Q: What does RPBE//r2SCAN+rVV10 give for the reaction Sn (adatom) + Al (top layer) → Sn (top layer) + Al (adatom) (incorporation of an adatom) on AlAs(110) (clean surface) (cell area 1.36 nm²) (remark: not checked against measurements)?
A: The incorporation energy (negative if favourable) is 0.32 eV.

Q: What does rev-vdW-DF2//r2SCAN+rVV10 give for the reaction Pb (adatom) + Si (top layer) → Pb (top layer) + Si (adatom) (incorporation of an adatom) on clean Si(001)-2×1 with +3.0% in-plane biaxial strain (2.51 nm² supercell) (remark: not checked against measurements)?
A: The incorporation energy (negative if favourable) is 0.36 eV.

Q: What does HSE06-D3(BJ)//r2SCAN+rVV10 give for the reaction Sn (adatom) + Ga (top layer) → Sn (top layer) + Ga (adatom) (incorporation of an adatom) on clean (110) face of GaAs (1.35 nm² supercell) (remark: not checked against measurements)?
A: The incorporation energy (negative if favourable) is -0.11 eV.